Simulation summary

| formula | symmetry | system | experiment | method | calculated band gap [eV] |
|---|---|---|---|---|---|
| CoPt | I41/amd | - | CoPt (phase not stated): band gap = 0 eV (metallic, no gap) | HSE06 hybrid DFT | 0.0 |
| Cu2TeSe3 (010) surface | Cc | 11.4 Å thin film | - | r2SCAN meta-GGA | 0.3 |